Computed values

amorphous InGaZnO4, Zn atom (neighbours O at 1.92, 1.96, 2.11 and 2.20 Å; nearest metal Ga at 2.78 Å; 2.53 Å from the defect) at interstitial H (charge +1; as a hydroxyl; nearest metals Zn at 2.4 Å, Zn at 2.5 Å, Zn at 2.5 Å, In at 2.7 Å and Ga at 2.9 Å)
functional: HSE06 ΔSCF on r2SCAN geometries
remark: not checked against measurements; a learned potential made the glass; without the cell's charged background, about 0.2 eV higher per unit of positive charge
Zn 2p core-level shift (CLS) from the mean Zn binding energy in the pristine film: 0.39 eV